Q: What does BLYP give for K₂ScTlF₆ (space group R3)?
A: The theoretical energy gap is 4.73 eV.